AM05 predicts that a (010)-oriented surface of M'-type YTaO4 (16.3 Å thin film) (remark: doubtful: it includes the strain energy of another functional's geometry) has a surface energy of 0.7 J/m2.
PW91 predicts that neutral interstitial H (H_i) in tetragonal ordered Ge2.5Si0.5N4 [I-4] (relative to the pure elements, supercell of 28 atoms) (remark: doubtful: it includes the strain energy of another functional's geometry) has a formation energy of 2.2 eV.
DFT-r2SCAN predicts that the (0001) surface of ThCd3 [P63/mmc] (7.3 Å film) has a work function of 3.6 eV.
DFT-PBEsol predicts that a (100)-oriented surface of perovskite BaZrS3 (3.5 Å thin film) has an ionization potential of 4.8 eV.
r2SCAN+D3(BJ) gives In substituting for Cd in PbCdTe2 [R3m] (1 in 7) a substitution energy of 0.2 eV.
mBJ gives rhombohedral ordered Zn0.5Cd0.5CO3 [R-3] a hole mass (harmonic mean over directions) of 1.984 m_e.
DFT-PBEsol gives a (11-20)-oriented surface of rhombohedral ordered HgS0.5Te0.5 [R3m] (8.8 Å thin film) a calculated band gap of 0.7 eV.
DFT-r2SCAN gives a neutral W vacancy in TaWSe4 [P-6m2] (24-atom cell, from the pure elements) (remark: doubtful: it includes the strain energy of another functional's geometry) a formation energy of 4.6 eV.
DFT-HSE06 predicts that a (010)-oriented surface of orthorhombic GaAl2Sb3 [Imm2] (19.6 Å thin film) has an electron affinity of 3.9 eV.
DFT-PBE predicts that the (010) surface of PtNiGeSi [P21/m] (7.0 Å film) has a work function of 4.6 eV.
PBE+U gives Cl substituting for O (site 1 of 2) in CaPbMo2O8 [I-4] (12.5% Cl) a net spin moment of the cell of 1 μB and a largest spin moment on one atom of 0.882 μB.
PET-OMAD-S (machine-learned potential) gives NaCl-type CdSe a shear modulus (Hill average) of 30.33 GPa, a Young's modulus (Hill average) of 78.92 GPa, an elastic constant C11 of 123.9 GPa, an elastic constant C12 of 37.20 GPa, an elastic constant C44 of 23.80 GPa and a Poisson's ratio (Hill average) of 0.301. Measurements on CdSe (P63mc) find a shear modulus of 15 GPa (polycrystal, 298 K), a Young's modulus of 50 GPa and a Poisson's ratio of 0.37.
PBE+D3(BJ) predicts that substitutional P (P_Se) in trigonal Se (x_P = 11.1%) has a lattice constant a of 4.046 Å, a lattice constant c of 5.025 Å, a mean distance from the doped site to its 2 nearest neighbours of 2.305 Å and a change in volume per atom of -4.675 %.
DFT-PBEsol predicts that cubic ordered Cd0.75Hg0.25Te [Pm-3m] (remark: doubtful: it includes the strain energy of another functional's geometry) has an energy of mixing from CdTe and HgTe in the Fm-3m structure of -0.038 meV/atom.
MACE-MPA-0 (machine-learned potential) gives Si incorporated on the N sublattice (Si_N) (site 4 of 4) in monoclinic ordered Hf1.5Zr1.5N2O3 [Cm] (1/8 substitution) a substitution energy of 5.7 eV.
mBJ predicts that In3YN4 [P21/m] has a calculated band gap of 1.6 eV.